DFT (r2SCAN) predicts that In_Al in LiMoOsAl (F-43m) (1 of 8 replaced) has an a of 6.066 Å, an average of the 8 shortest interatomic distances from the doping site of 2.672 Å and a relative variation of the volume per atom of 1.334 %.
DFT (r2SCAN) gives Co7Ge2Si2 (P-6m2) an electronic DOS in a window of about ±0.4 eV centered on the Fermi energy of 0.749 states/eV per atom, a spin polarisation near the Fermi level of -43.76 % and a maximum spin magnetic moment on a single atom of 1.826 Bohr magnetons.